First-principles data

rev-vdW-DF2 run on GeNb2 (I4/mcm, tetragonal), Ti_Nb defect, 1 in 16 finished: density of states within about 0.4 eV of the Fermi energy = 0.734 states/eV per atom
PBEsol run on CoSe (R3m, rhombohedral), P_Se defect, 1 in 15 finished: density of states within about 0.4 eV of the Fermi energy = 0.790 states/eV per atom
WC run on Cr2KLi2NaSe8Ti2 (C2/m, monoclinic) finished: density of states within about 0.4 eV of the Fermi energy = 0.390 states/eV per atom, degree of spin polarisation around EF = 90.86 %, maximum site-projected spin moment = 3.362 μB
HSE06 run on CoV5 (Cmmm, orthorhombic), Vac_V^{0} defect (next to 4 Co and 4 V), 36-atom cell finished: density of states within about 0.4 eV of the Fermi energy = 0.738 states/eV per atom
rev-vdW-DF2 run on 2H-NbS2, Pd_Nb defect, 1 in 8 finished: density of states within about 0.4 eV of the Fermi energy = 0.523 states/eV per atom
r2SCAN run on CoNb3 (Pm-3n, cubic), Rh_Co defect, 1 in 8 finished: density of states within about 0.4 eV of the Fermi energy = 0.925 states/eV per atom
PBEsol run on B2 AlRu, Mg_Al defect, 1 in 16 finished: density of states within about 0.4 eV of the Fermi energy = 0.804 states/eV per atom
BLYP run on RuSi2Zr6 (P-62m, hexagonal) finished: density of states within about 0.4 eV of the Fermi energy = 1.100 states/eV per atom
r2SCAN run on Cr2Pd9Sc (P4/mmm, tetragonal), V_Pd^{0} defect (site 1 of 4), 48-atom cell (remark: not the ground state) finished: density of states within about 0.4 eV of the Fermi energy = 0.984 states/eV per atom, degree of spin polarisation around EF = 35.74 %, maximum site-projected spin moment = 3.490 μB
HISS+SOC run on Nb2PtS4Se2 (C2/m, monoclinic), Pt_S^{0} defect (next to 3 Nb), 27-atom cell finished: density of states within about 0.4 eV of the Fermi energy = 0.074 states/eV per atom
r2SCAN+rVV10 run on Au2Pt (I4/mmm, tetragonal) finished: density of states within about 0.4 eV of the Fermi energy = 0.423 states/eV per atom
LDA run on Ga6NSb3As2 (Pm) finished: density of states within about 0.4 eV of the Fermi energy = 0.158 states/eV per atom
PBEsol run on Mo2O7Y2 (Fd-3m, cubic), Ca_Y defect, 1 in 8 finished: density of states within about 0.4 eV of the Fermi energy = 0.320 states/eV per atom, degree of spin polarisation around EF = 79.12 %, total magnetization of the cell = 15 μB, maximum site-projected spin moment = 1.205 μB
BLYP run on GaRhZr4 (I422, tetragonal), V_Rh^{0} defect, 24-atom cell finished: density of states within about 0.4 eV of the Fermi energy = 1.089 states/eV per atom
r2SCAN+rVV10+SOC run on BaPd4Bi2 (P42/mnm), Pb substituting for Bi, 1 in 8 finished: density of states within about 0.4 eV of the Fermi energy = 0.536 states/eV per atom
HSE06 run on Sc3SiC (Pm-3m), Ni substituting for Si, 1 in 7 finished: density of states within about 0.4 eV of the Fermi energy = 0.277 states/eV per atom
BEEF-vdW run on tistarite (O3Ti2), Au_Ti defect, 3.57% Au (remark: doubtful: the average over energy may be far from the value at the Fermi level itself, and can even change the other way) finished: density of states within about 0.4 eV of the Fermi energy = 0.512 states/eV per atom
HSE06 run on A15 V3Au (Pm-3n) finished: density of states within about 0.4 eV of the Fermi energy = 0.807 states/eV per atom
r2SCAN run on BiP2Sr4 (I-42d, tetragonal), Pb_Bi defect, 1 in 4 finished: density of states within about 0.4 eV of the Fermi energy = 0.592 states/eV per atom
PBEsol run on BiGaIn4Sn2 (P-4m2, tetragonal) finished: density of states within about 0.4 eV of the Fermi energy = 0.497 states/eV per atom
HSE12s+SOC run on Ta7Nb7V7C13P (R3) finished: density of states within about 0.4 eV of the Fermi energy = 0.347 states/eV per atom
HSE06 run on Pt2Cu2Al (R-3m), neutral Cu vacancy, 35-atom cell finished: density of states within about 0.4 eV of the Fermi energy = 0.427 states/eV per atom
r2SCAN run on Pd2Y3Zn (P4/mmm, tetragonal) finished: density of states within about 0.4 eV of the Fermi energy = 0.641 states/eV per atom
rev-vdW-DF2 run on TiRhCo2 (P4/mmm), neutral Ti-on-Rh antisite, 32-atom cell finished: density of states within about 0.4 eV of the Fermi energy = 1.246 states/eV per atom
HSE06+D3(BJ) run on 1T-SiTe2 (P-3m1, trigonal), Pb_Si defect, 1 in 9 finished: density of states within about 0.4 eV of the Fermi energy = 0.320 states/eV per atom
r2SCAN run on O6Ta2W (P42/mnm, tetragonal) finished: density of states within about 0.4 eV of the Fermi energy = 0.292 states/eV per atom
HSE06 run on Au2Nb5 (I4/mmm, tetragonal), O_i^{0} defect, 35-atom cell finished: density of states within about 0.4 eV of the Fermi energy = 0.633 states/eV per atom
HSE06 run on Al11LaMn (P-1, triclinic) finished: density of states within about 0.4 eV of the Fermi energy = 0.369 states/eV per atom
PBEsol run on AuCo3Sb12 (R-3, rhombohedral), Co_Sb^{0} defect (next to 1 Au, 1 Co and 2 Sb), 32-atom cell finished: density of states within about 0.4 eV of the Fermi energy = 0.417 states/eV per atom, degree of spin polarisation around EF = -11.42 %, total magnetization of the cell = 2.042 μB, maximum site-projected spin moment = 1.590 μB
r2SCAN run on AlRh3 (I4/mmm, tetragonal), Pb_Al defect, 1 in 8 finished: density of states within about 0.4 eV of the Fermi energy = 0.848 states/eV per atom
mBEEF run on AlB2-type B2Zr finished: density of states within about 0.4 eV of the Fermi energy = 0.102 states/eV per atom
mBEEF run on AgAuPd2V2 (C2, monoclinic) finished: density of states within about 0.4 eV of the Fermi energy = 0.812 states/eV per atom, degree of spin polarisation around EF = 38.73 %, maximum site-projected spin moment = 1.931 μB